According to r2SCAN meta-GGA, CoRuSiSr6 (P21/m) has a net magnetic moment μ of 0.00 Bohr magnetons per atom.
At the r2SCAN meta-GGA level, BN2Ta5 (R-3m) shows a shear modulus μ of 124.8 GPa and a Young's modulus E of 327 GPa.
According to r2SCAN+U, O5TiZn4 (P-1) has a ρ of 5.64 g/cm3, an energy relative to the most stable decomposition products of 87 meV atom⁻¹ and a D(EF) of 0.04 per eV per atom.
According to PBEsol+DMFT at 600 K, paramagnetic, Li2N6Ti3V (C2/m) (double counting: following, kelvin: 600) has a paramagnetic DMFT band gap of 0.0 eV, a correlation-induced mass enhancement calculated with DMFT of 1.20, a DMFT-calculated electronic heat capacity coefficient per f.u. of 7.5 mJ/(mol K²), a largest long-lived local moment along one axis in paramagnetic DMFT of 0.20 μ_B and a maximum DMFT instantaneous local moment √⟨m_z²⟩ of 1.62 μ_B.
According to r2SCAN meta-GGA, YPdSb (P63mc) has an enthalpy of formation of -1.19 eV/atom.
According to r2SCAN+U, Cd4Cu4Fe3MnO20Sn4 (Pmm2) has a net magnetic moment μ of 0.00 Bohr magnetons per atom.
At the r2SCAN+rVV10 level, MnS2 (manganese disulfide) (P42/nmc) shows an enthalpy of formation of -0.37 eV/atom. In experiments on MnS2 (Pa-3), the formation enthalpy is -53.5 kcal/mol (298 K).
According to r2SCAN+U, CrO6SbY (P-31c) (remark: not an altermagnet) has a transport spin polarization for the optimal current direction of 0.00 %, a maximum altermagnetic splitting ΔE_max of 0.00 eV and a mean altermagnetic band splitting of 0.000 eV.
At the r2SCAN meta-GGA level, N5SrVZr2 (P21/m) shows a computed electronic band gap of 0.00 eV.
At the DFT-LDA level, CsCl-type InPd shows a shear modulus μ of 36 GPa and a Young's modulus E of 100 GPa.
According to r2SCAN+rVV10, Sb4Te3 (R-3m) has a cell volume per atom of 32.2 Å3/atom.
At the r2SCAN meta-GGA level, Ca3CSe (C2/m) (no spin) shows an enthalpy of formation of -0.96 eV/atom.
According to r2SCAN+rVV10, Y2MgZrTe6 (P2) (no spin) has a cell volume per atom of 32.4 Å3/atom.
At the r2SCAN meta-GGA level, the RbTe2Ti (010) surface (C2/c) shows an ionization potential of 4.09 eV.
At the r2SCAN meta-GGA level, CCr6Ga2GeN2 (Cmcm) shows a shear modulus μ of 98 GPa and a Young's modulus E of 240 GPa.
At the r2SCAN meta-GGA level, AlCa3N3 (P4/mmm) shows an enthalpy of formation of -0.94 eV/atom.
At the r2SCAN+rVV10 level, the (0001) surface of Co2Zn (P-3m1) shows a surface energy σ of 1.75 J/m^2.
At the r2SCAN+U level, the CuF8Mn3 (111) surface (C2/m) shows a surface energy σ of 0.41 J/m^2.
According to r2SCAN meta-GGA, BCo2Mn (Amm2) has a shear modulus μ of 109 GPa and a Young's modulus E of 276 GPa.
According to r2SCAN meta-GGA, Ag3Ge3Sc2 (Amm2) has an enthalpy of formation of -0.23 eV/atom.
According to HSE06 hybrid DFT, alpha-MnTe (P63/mmc) has a computed minimum vertical gap between the valence and conduction bands of 2.15 eV. Measurements on MnTe (P63/mmc) find a smallest direct gap of 1.3 eV (NiAs type, approximate).
According to r2SCAN meta-GGA, CMnZr3 (P4/nmm) has a ρ of 6.40 g/cm3, an energy relative to the most stable decomposition products of 164 meV atom⁻¹, a cohesive energy (E_coh) of 5.92 eV/atom and a D(EF) of 0.73 per eV per atom.
At the r2SCAN+rVV10 level, N6P3Ti (Pca21) shows a site magnetic moment (max.) of 0.67 μ_B, a magnetic polarization J of 0.00 T and a FM stabilisation energy against the most favourable competing order of -1 meV per magnetic atom.
At the r2SCAN meta-GGA level, Fe3SiSn (P4/nmm) shows a ρ of 7.22 g/cm3, an energy relative to the most stable decomposition products of 172 meV atom⁻¹, a cohesive energy (E_coh) of 4.39 eV/atom and a D(EF) of 0.57 per eV per atom.